Computed values

[HSE06 ΔSCF on r²SCAN geometries] amorphous In-Zn oxide (In:Zn = 1:2), defect-free, quenched sample 7 (remark: such values missed their lab check; a learned potential made the glass): change in the mean binding-energy difference O 1s less In 3d (relative to crystalline In2O3) = 0.02 eV, change in the mean binding-energy difference O 1s less Zn 2p (relative to crystalline ZnO) = -0.52 eV